Au4SiSb in P-1, No. 2 / r2SCAN / formation energy: -0.01 eV/atom
Zr4Nb2C3Sb3 in C2/c, No. 15 / r2SCAN / formation energy: -0.77 eV/atom
TiV2Ni in P4mm, No. 99 / r2SCAN / formation energy: -0.12 eV/atom
Sc4ZrNi5 in P4/mmm, No. 123 / r2SCAN / formation energy: -0.44 eV/atom
olivine lithium magnesium phosphate / r2SCAN / formation energy: -2.77 eV/atom
ScNi2Sn in P6_3/mmc, No. 194 / r2SCAN / formation energy: -0.53 eV/atom
C15H13Cl2N3O5 in Cc / r2SCAN+rVV10 / formation energy: -0.24 eV/atom
ScHf2Al6 in P6/mmm, No. 191 / r2SCAN / formation energy: -0.43 eV/atom
V4Cr3Ir in P4/mmm, No. 123 / r2SCAN / formation energy: -0.25 eV/atom
LaYGeSe in R3m, No. 160 / r2SCAN+rVV10 / formation energy: -1.65 eV/atom
Zr6NbAl5 in P2/m, No. 10 / r2SCAN / formation energy: -0.40 eV/atom
Li2BiNpSe4 in P2/m / r2SCAN / formation energy: -1.28 eV/atom
CaAu5Si2 in Immm, No. 71 / r2SCAN / formation energy: -0.33 eV/atom
Ta3PdAg in I4mm, No. 107 / r2SCAN / formation energy: -0.08 eV/atom
ErRh2Ge2 in I4/mmm / r2SCAN / formation energy: -0.94 eV/atom
CaY2Zn6 in P6/mmm / r2SCAN / formation energy: -0.38 eV/atom
BaPdIrO6 in P312, No. 149 / r2SCAN / formation energy: -1.25 eV/atom
ZnInBi in F-43m, No. 216 / r2SCAN+rVV10 / formation energy: 0.08 eV/atom
TiVWMn in F-43m / r2SCAN / formation energy: -0.01 eV/atom
LaPt3Sn in P4mm, No. 99 / r2SCAN / formation energy: -0.93 eV/atom
BiMg2O2(AsO4) in Cmcm / r2SCAN / formation energy: -2.08 eV/atom
Y2NiPt4Al3 in P-4m2, No. 115 / r2SCAN / formation energy: -1.07 eV/atom
Tl3SBr in C2/m, No. 12 / r2SCAN+rVV10 / formation energy: -0.58 eV/atom
Zr3Ni8Ga in R3m, No. 160 / r2SCAN / formation energy: -0.43 eV/atom